crystal  space group  method  mean atomic volume [A^3/atom]
titanium monoaluminide  P-6m2  LDA  15.8
Al3GaTe2SeS  Cm  PET-OMat-S+D3(BJ) (machine-learned potential)  26.9
BaSbO3  R-3  BEEF-vdW  15.8
NbGa  Cmcm  r2SCAN  16.5